Computed values

Formula; System; Method; Remark; Reactive adsorption energy from the gas (negative if exothermic) [eV]
GaCl3 adsorbed on Si(100)-(2×1), with one H on each dimer atom; coverage 0.85 per nm², reacted: 1 of its Cl on 1 Si, its Ga on 1 Si, inserted into a surface bond, and in the surface 1 Si-Si bond opened; rev-vdW-DF2//r2SCAN+rVV10; "not checked against measurements; counts from the monomer, though the vapour can be largely dimers; other products may be lower"; -0.75
NF3 adsorbed on α-cristobalite SiO2(101) with 2.4 OSiMe3 and 2.4 OH per nm²; coverage 0.61 per nm², reacted: split into CH3NF2 (with CH3 from the surface, unbound) and F (on Si), 1 F-N bond opened; ωB97M-V//r2SCAN+rVV10; "not checked against measurements; one of several forms of this termination; other products may be lower"; -3.80
adsorption structure of SiHCl3 on bare, non-hydroxylated α-Al2O3(0001); coverage 0.73 per nm², reacted: split into SiHCl2 (on Al and O) and Cl (on Al), 1 Si-Cl bond opened; HSE06-D3//r2SCAN+rVV10; "not checked against measurements; other products may be lower"; -2.18
atomic N adsorbed on chlorinated monoclinic HfO2(-111), with 2.3 terminal Cl and 6.9 bridging Cl per nm²; coverage 0.76 per nm², reacted: NCl (with Cl from the surface, on Hf); rev-vdW-DF2//r2SCAN+rVV10; "not checked against measurements; other products may be lower"; -2.12
AlEt3 adsorbed on β-Si3N4(0001) with 6.0 F and 6.0 NH per nm²; coverage 0.67 per nm², reacted: split into AlC4H10F (with F from the surface, on F) and C2H5 (on Si), 1 Al-C bond opened; rev-vdW-DF2//r2SCAN+rVV10; "not checked against measurements; counts from the monomer, though the vapour can be largely dimers; other products may be lower"; -1.19
InMe3 adsorbed on Ru(0001), with a quarter layer of O in hcp hollows (2×2); coverage 0.99 per nm², reacted: split into InCH3 (on Ru) and 2 × CH3 (on Ru), 2 In-C bonds opened; vdW-DF2; "not checked against measurements; other products may be lower"; -1.85
ClF3 on 4H-SiC(0001) terminated by one H atom per surface Si atom; coverage 1.02 per nm², reacted: split into FCl (unbound) and 2 × F (on Si), 2 Cl-F bonds opened; ωB97M-V//r2SCAN+rVV10; "not checked against measurements; other products may be lower"; -7.18
XeF2 adsorbed on bare RuAl(110); coverage 1.00 per nm², reacted: split into Xe (on Ru), F (on Al) and F (on Al and Ru), 2 Xe-F bonds opened; rev-vdW-DF2; the same calculation in r2SCAN+rVV10 missed its lab check; -5.89
C2H2 on H-terminated Si0.5Ge0.5(100)-(2×1), with one H per dimer atom; coverage 0.82 per nm², reacted: 1 of its C on 1 Ge, 1 of its C on 1 Si, inserted into a surface bond, and in the surface 1 Ge-Si bond opened; r2SCAN+rVV10; "not checked against measurements; one random arrangement of the alloy; other products may be lower"; -1.93
TiCl4 adsorbed on bare anatase TiO2(001); coverage 0.78 per nm², reacted: split into TiCl2 (on O) and 2 × Cl (on Ti), 2 Ti-Cl bonds opened; HSE06-D3//r2SCAN+rVV10; "not checked against measurements; the real surface's reconstruction is left out; other products may be lower"; -4.49
InEt3 adsorbed on bare wurtzite ZnO(10-10); coverage 0.75 per nm², reacted: split into InC4H10 (on O) and C2H5 (on Zn), 1 In-C bond opened; ωB97M-V//r2SCAN+rVV10; "not checked against measurements; other products may be lower"; -2.42